Simulation summary

crystal  space group  system  theory  remark  result
Sr2Si5N8  No. 31  holes  r²SCAN + SOC  -  highest power factor over relaxation time (300 K) 10 ×10¹⁰ W/(m K² s); highest power factor over relaxation time (600 K) 22 ×10¹⁰ W/(m K² s); highest power factor over relaxation time (900 K) 29 ×10¹⁰ W/(m K² s)
rock salt potassium hydride  -  conduction electrons  r²SCAN + SOC  -  highest power factor over relaxation time (300 K) 13 ×10¹⁰ W/(m K² s); highest power factor over relaxation time (600 K) 37 ×10¹⁰ W/(m K² s); highest power factor over relaxation time (900 K) 67 ×10¹⁰ W/(m K² s)
AgCd2GaS4  No. 121  conduction electrons  HSE06 + SOC  -  highest power factor over relaxation time (300 K) 1.7 ×10¹⁰ W/(m K² s); highest power factor over relaxation time (600 K) 4.7 ×10¹⁰ W/(m K² s); highest power factor over relaxation time (900 K) 8.5 ×10¹⁰ W/(m K² s)
YAuTe2  No. 38  conduction electrons  HSE06 + SOC  -  highest power factor over relaxation time (300 K) 0.076 ×10¹⁰ W/(m K² s); highest power factor over relaxation time (600 K) 0.17 ×10¹⁰ W/(m K² s); highest power factor over relaxation time (900 K) 0.38 ×10¹⁰ W/(m K² s)
wadeite-type potassium tetrasilicate  -  conduction electrons  r²SCAN + SOC  -  highest power factor over relaxation time (300 K) 2.9 ×10¹⁰ W/(m K² s); highest power factor over relaxation time (600 K) 7.7 ×10¹⁰ W/(m K² s); highest power factor over relaxation time (900 K) 15 ×10¹⁰ W/(m K² s)
θ-Al2O3  C2/m  electrons  HSE06 + SOC  -  highest power factor over relaxation time (300 K) 2.6 ×10¹⁰ W/(m K² s); highest power factor over relaxation time (600 K) 7.2 ×10¹⁰ W/(m K² s); highest power factor over relaxation time (900 K) 13 ×10¹⁰ W/(m K² s)
Tl2PdSe2  No. 55  conduction electrons  r²SCAN + SOC  The undoped crystal's own electrons and holes change the coefficient by 10 μV/K or more up to 10²⁰ per cm³ at 300 K, up to 10²¹ at 600 K and up to 10²¹ at 900 K, and the second set's often at heavier doping and lower temperature too. Those values hang on the overlap, and on giving electrons and holes the same relaxation time. r2SCAN can close a real gap. HSE06 gives these bands a gap of 0.11 eV  highest power factor over relaxation time (300 K) 24 ×10¹⁰ W/(m K² s); highest power factor over relaxation time (600 K) 50 ×10¹⁰ W/(m K² s); highest power factor over relaxation time (900 K) 58 ×10¹⁰ W/(m K² s)
lithium nitride (Li3N)  No. 191  conduction electrons  HSE06 + SOC  -  highest power factor over relaxation time (with a coefficient of at least 100 microvolt per K, 300 K) 10 ×10¹⁰ W/(m K² s)
Ca3TeSe2  No. 164  conduction electrons  r²SCAN + SOC  -  highest power factor over relaxation time (300 K) 11 ×10¹⁰ W/(m K² s); highest power factor over relaxation time (600 K) 29 ×10¹⁰ W/(m K² s); highest power factor over relaxation time (900 K) 52 ×10¹⁰ W/(m K² s)
TeSe2  R-3m  holes  HSE06 + SOC  -  highest power factor over relaxation time (300 K) 58 ×10¹⁰ W/(m K² s); highest power factor over relaxation time (600 K) 130 ×10¹⁰ W/(m K² s); highest power factor over relaxation time (900 K) 170 ×10¹⁰ W/(m K² s)
BaAu2F8  No. 82  conduction electrons  r²SCAN + SOC  The electrons are so heavy that they may hop rather than move in bands, which the calculation assumes  highest power factor over relaxation time (300 K) 4.4 ×10¹⁰ W/(m K² s); highest power factor over relaxation time (600 K) 4.5 ×10¹⁰ W/(m K² s); highest power factor over relaxation time (900 K) 3.7 ×10¹⁰ W/(m K² s)
TeSe2O6  No. 14  conduction electrons  r²SCAN + SOC  -  highest power factor over relaxation time (300 K) 7.6 ×10¹⁰ W/(m K² s); highest power factor over relaxation time (600 K) 21 ×10¹⁰ W/(m K² s); highest power factor over relaxation time (900 K) 31 ×10¹⁰ W/(m K² s)